Calculated properties

When the dissociative attachment of a free electron to SiFCl (gas phase, products SiF⁻ and Cl) is calculated with B2GP-PLYP-D3(BJ)//ωB97X-D3(BJ) (remark: not checked against measurements), the reaction threshold energy from thermochemistry at 0 K is 3.81 eV.
When the gas-phase dissociative ionization e⁻ + InMe3(PH3) → InMe2(PH3)⁺ + CH3 + 2 e⁻ is calculated with B2GP-PLYP-D3(BJ)//ωB97X-D3(BJ) (remark: not checked against measurements), the reaction threshold energy from thermochemistry at 0 K is 7.91 eV.
We ran CCSD(T)//ωB97X-D3(BJ) on the gas-phase dissociative electron attachment e⁻ + InCl(NH2)2 → InCl(NH2)⁻ + NH2 (remark: not checked against measurements) and found that its reaction threshold energy from thermochemistry at 0 K is 0.42 eV.
When the electron-induced loss of a singly charged chlorine cation from gas-phase C₂F₅Cl leaving neutral C₂F₅ and 2 free electrons (parent molecule: chloropentafluoroethane) is calculated with ωB97M-V//ωB97X-D3(BJ), the reaction threshold energy from thermochemistry at 0 K is 16.65 eV.
When the gas-phase ion-pair formation e⁻ + SnH3(OiPr) → SnH3⁻ + OiPr⁺ (rearranged) + e⁻ is calculated with CCSD(T)//ωB97X-D3(BJ) (remark: not checked against measurements), the reaction threshold energy from thermochemistry at 0 K is 7.22 eV.
When the gas-phase dissociative electron attachment e⁻ + SnF(OH) → SnF⁻ + OH is calculated with ωB97M-V//ωB97X-D3(BJ) (remark: not checked against measurements), the reaction threshold energy from thermochemistry at 0 K is 3.05 eV.
When dissociative electron ionisation of an isolated InF molecule (products: In, F⁺, 2 e⁻) is calculated with r2SCAN-D4//ωB97X-D3(BJ) (remark: not checked against measurements), the reaction threshold energy from thermochemistry at 0 K is 22.91 eV.
When the gas-phase electron–GeHBr₃ collision process yielding the GeBr₃⁺ fragment ion, a neutral H atom and 2 free electrons is calculated with CCSD(T)//ωB97X-D3(BJ) (remark: not checked against measurements), the reaction threshold energy from thermochemistry at 0 K is 11.29 eV.
We ran r2SCAN-D4//ωB97X-D3(BJ) on the gas-phase dissociative electron attachment e⁻ + ZnH(OiPr) → Zn(OiPr)⁻ + H (remark: not checked against measurements) and found that its reaction threshold energy from thermochemistry at 0 K is 1.73 eV.
When dissociative electron attachment to gas-phase Zn(GeH₃)Cl producing ZnCl⁻ and GeH₃ is calculated with PBE0-D3(BJ)//ωB97X-D3(BJ) (remark: not checked against measurements), the reaction threshold energy from thermochemistry at 0 K is 0.86 eV.
We ran B2GP-PLYP-D3(BJ)//ωB97X-D3(BJ) on the gas-phase dissociative electron attachment e⁻ + Hf(OiPr)3 → Hf(OiPr)2 + OiPr⁻ (remark: not checked against measurements) and found that its reaction threshold energy from thermochemistry at 0 K is 3.22 eV.
When the gas-phase ion-pair formation e⁻ + CHCl2Br → CCl2Br⁺ + H⁻ + e⁻ is calculated with PBE0-D3(BJ)//ωB97X-D3(BJ) (remark: not checked against measurements), the reaction threshold energy from thermochemistry at 0 K is 11.15 eV.
When the gas-phase dissociative electron attachment e⁻ + InMeI2 → InI2⁻ + CH3 is calculated with ωB97M-V//ωB97X-D3(BJ) (remark: not checked against measurements), the reaction threshold energy from thermochemistry at 0 K is -0.74 eV.
When the gas-phase dissociative electron attachment e⁻ + Zn(SiH3)2 → Zn(SiH3)⁻ + SiH3 is calculated with CCSD(T)//ωB97X-D3(BJ) (remark: not checked against measurements), the reaction threshold energy from thermochemistry at 0 K is 1.57 eV.
We ran CCSD(T)//ωB97X-D3(BJ) on the gas-phase electron–N₂H₂ collision process yielding the N₂H⁺ fragment ion, a neutral H atom and 2 free electrons (parent molecule: diazene) and found that its reaction threshold energy from thermochemistry at 0 K is 10.84 eV.
We ran ωB97M-V//ωB97X-D3(BJ) on the gas-phase ion-pair formation e⁻ + AlMe2(OH2) → AlMe(OH2)⁺ + CH3⁻ + e⁻ (remark: not checked against measurements) and found that its reaction threshold energy from thermochemistry at 0 K is 8.51 eV.
We ran ωB97M-V//ωB97X-D3(BJ) on the gas-phase dissociative electron attachment e⁻ + AsOBr → AsBr⁻ + O (remark: not checked against measurements) and found that its reaction threshold energy from thermochemistry at 0 K is 3.65 eV.
When the gas-phase dissociative ionization e⁻ + GeMe3(OAc) → GeMe3 + OAc⁺ (rearranged) + 2 e⁻ is calculated with ωB97M-V//ωB97X-D3(BJ) (remark: not checked against measurements), the reaction threshold energy from thermochemistry at 0 K is 12.12 eV.
When the SiH₃⁻ + Y(SiH₃)₂ fragmentation channel in DEA to gaseous Y(SiH₃)₃ is calculated with r2SCAN-D4//ωB97X-D3(BJ) (remark: not checked against measurements), the reaction threshold energy from thermochemistry at 0 K is 1.01 eV.
We ran r2SCAN-D4//ωB97X-D3(BJ) on the reaction ZrF₃(OH)(g) + e⁻ → ZrF₂(OH)⁺(g) + F⁻(g) + e⁻ (remark: not checked against measurements) and found that its reaction threshold energy from thermochemistry at 0 K is 10.70 eV.
We ran ωB97M-V//ωB97X-D3(BJ) on the CF₃CFCH₂OH + F⁻ channel of DEA to gaseous C₂F₅CH₂OH (parent molecule: 2,2,3,3,3-pentafluoro-1-propanol) (remark: not checked against measurements) and found that its reaction threshold energy from thermochemistry at 0 K is 1.73 eV.
When the gas-phase dissociative ionization e⁻ + Rh(allyl)(CO)2 → Rh(allyl)(CO) + CO⁺ + 2 e⁻ is calculated with ωB97M-V//ωB97X-D3(BJ) (remark: not checked against measurements), the reaction threshold energy from thermochemistry at 0 K is 15.99 eV.
We ran CCSD(T)//ωB97X-D3(BJ) on the gas-phase dissociative ionization e⁻ + CHFClI → CHFCl + I⁺ + 2 e⁻ and found that its reaction threshold energy from thermochemistry at 0 K is 12.30 eV.
We ran B2GP-PLYP-D3(BJ)//ωB97X-D3(BJ) on the gas-phase dissociative ionization e⁻ + Ti(NCO)4 → Ti(NCO)3 + NCO⁺ + 2 e⁻ (remark: not checked against measurements) and found that its reaction threshold energy from thermochemistry at 0 K is 16.09 eV.